Computed values

HSE06 gives manganese zinc oxide (Mn3ZnO4) (P-43m, #215) (remark: not the ground state) a net magnetic moment of 1.88 μB per atom.
PBEsol gives Fe3Ga2InNb3Ni3 (Imm2, #44) a net magnetic moment of 0.40 μB per atom.